{"formula": "interstitial H in non-crystalline In-Zn oxide of metal ratio In:Zn = 1:1", "case": "Fermi level at the conduction band edge, relative to ½H₂", "xc": "HISS", "remark": "a learned potential made the glass; the activation energy is too high, to judge by measurements", "sample-to-sample σ of the lowest-site formation energy plus long-range migration barrier, q = +1 [eV]": 0.13}
{"formula": "missing oxygen atom in the amorphous InGaZnO₄ network", "case": "Fermi level at the conduction band edge, relative to ½O₂", "xc": "HISS", "remark": "a learned potential made the glass; not checked against measurements", "sample-to-sample σ of the lowest-site formation energy plus long-range migration barrier, q = +2 [eV]": 0.18}